* ordered Zr₀.₂₅Ti₀.₇₅Si (space group Pm), neutral Zr-on-Ti antisite defect (Zr_Ti) (site 2 of 3), calculated in a cell of 32 atoms: PBE mean density of states in a window of roughly ±0.4 eV centred on EF 0.371 states/eV per atom
* nickel trialuminide (space group Cmmm), Si on the Al site (Si_Al) (next to 10 Al and 2 Ni), 1 out of 24: PBEsol mean density of states in a window of roughly ±0.4 eV centred on EF 0.423 states/eV per atom